First-principles data

* Ru(0001), with a quarter layer of O in hcp hollows (2×2), I atom (bonded to Si, and to Ru of the surface; one of 3 alike) of intact adsorbed SiI4, coverage 0.99 per nm²: RPBE ΔSCF on r2SCAN+rVV10 geometries (remark: its lab check passed, but had no case like this; at best metastable, as a reacted form is lower) I 3d5/2 core-level binding energy (CLBE, Fermi-level reference, aligned to one measured peak) 619.73 eV
* bare alpha-Al2O3 (0001), I atom (bonded to Ti, and to Al of the surface; I-Ti 3.14 Å, I-surface Al 2.61 Å; one of 2 alike) of intact adsorbed TiI4, surface coverage 0.73 nm⁻²: PBEsol ΔSCF on r2SCAN+rVV10 geometries (remark: its lab check passed, but had no case like this; partly dissociated, with a bond stretched by over 18%; at best metastable, as a reacted form is lower) I 3d5/2 BE (vs. E_vac of the adsorbate-free surface, one-point calibration to experiment) 624.53 eV
* bare In0.5Ga0.5As(110), I atom (in H2ISi; bonded to Si) of reacted SiH2I2 (split into H2ISi (on As) and I (on In)), coverage 0.69 per nm²: r2SCAN ΔSCF on r2SCAN+rVV10 geometries (remark: its lab check passed, but had no case like this; the alloy is an ordered stand-in; other products may be lower) I 3d5/2 BE (vs. E_vac of the adsorbate-free surface, one-point calibration to experiment) 625.31 eV